DFT results

At the r²SCANh level, Mg15BeSn16P32 (space group P-4) shows a density of 3.45 g/cm³ and an energy above competing phases of 8 meV/atom.
At the DFT (r2SCAN) level, the GaN (111) surface (space group Pm-3n) shows a surface energy of 1.34 J/m2.
At the hybrid DFT (HSE06) level, Zn15Co16SiO48 (space group P1) shows a formation energy of -1.17 eV/atom.
According to DFT (r2SCAN), Sc3Se3S (space group I4132) has a surface energy of the lowest termination of the easiest face of 0.50 J/m² and a work function of the lowest termination of the easiest face of 3.87 eV.
According to hybrid DFT (HSE06), Zn11Ni9Al2O22(OH)2 (space group C2/m) has a calculated band gap of 3.05 eV.
At the hybrid DFT (HSE06) level, tetragonal ZrOS (space group P4/nmm) shows a formation energy of -2.67 eV/atom.
According to the study of a defect (r²SCAN+rVV10, against HSE06's band edges), interstitial H in Mg3CdTe4 (space group P63/mmc) has a defect's formation energy in mid-gap, under the growth that favours it of 1.49 eV.
At the hybrid DFT (HSE06) level, Mg4As2O (space group I4/mmm) shows a calculated band gap of 1.81 eV.
At the DFT (r2SCAN) level, the W2NiRu (111) surface (space group I4/mmm) (treated as non-magnetic) shows a surface energy of 3.21 J/m2.
According to r²SCAN+rVV10, SrY6ThON7 (space group P4/mmm) has a net magnetic moment of 0.00 μB/atom.
According to hybrid DFT (HSE06), Au7SnRuSb7F48 (space group P1) has a calculated band gap of 2.28 eV.
At the DFT (r2SCAN) level, Ta7Nb12N20 (space group R-3m) shows a bulk modulus of 327 GPa.
At the DFT (r2SCAN) level, the W3Ru2SiC (111) surface (space group Fd-3m) shows a surface energy of 2.62 J/m2.
At the DFT (PBEsol) level, the Ti13Pt19N6 (210) surface (space group Pm-3m) shows a surface energy of 2.23 J/m2.
At the the study of adsorption in HSE06 (starting from r²SCAN's structures) level, the (100) surface of Hf3TaC4 (space group Pm-3m) shows an adsorption energy of H by HSE06 of -0.34 eV.
According to a hydrogen-like model (on r²SCAN+rVV10's band mass), O on N's site in Zn2InSbN4 (space group I-4) (remark: a hydrogen-like estimate) has a dopant donor level below the conduction-band bottom of 0.01 eV and a defect's deepest level, from the nearer band edge of 0.01 eV.
According to DFT (r2SCAN), V11S21 (space group R-3) has an energy above competing phases of 25 meV/atom.
According to DFT (r2SCAN), Y2PdAu (space group Fm-3m) has a density of 8.98 g/cm³, an energy above competing phases of 51 meV/atom, a cohesive energy of 4.83 eV/atom and a states at Fermi level of 0.65 per eV per atom.
At the r²SCAN+rVV10 level, Hf2Ge2TeSe (space group P4mm) shows a net magnetic moment of 0.00 μB/atom.
According to DFT (r2SCAN), the Be4GeS6 (110) surface (space group I-42d) has an ionization energy of 6.48 eV.
According to DFT (r2SCAN), neutral V_N in Mn6Ti2N7 (space group P4/mmm) has a change of the net moment by a vacancy of -0.69 μB.
According to DFT (r2SCAN), Ba5Nb16O23F2 (space group I4/mmm) has a density of 6.82 g/cm³, an energy above competing phases of 43 meV/atom, a cohesive energy of 6.60 eV/atom and a states at Fermi level of 0.21 per eV per atom.
According to DFT (r2SCAN), ZrSiSb (space group P4/nmm) has a density of 6.55 g/cm³, an energy above competing phases of 21 meV/atom, a cohesive energy of 4.93 eV/atom and a states at Fermi level of 0.33 per eV per atom.
At the DFT (r2SCAN) level, CaAg3Ti4O12 (space group Im-3) shows a net magnetic moment of 0.00 μB/atom.